Calculated properties

the (-111) twin boundary in monoclinic ZrO2 | r²SCAN (remark: may depend on the cell's size) | shortest O-O distance: 2.42 Å | shortest O-Zr distance: 2.00 Å | shortest Zr-Zr distance: 3.29 Å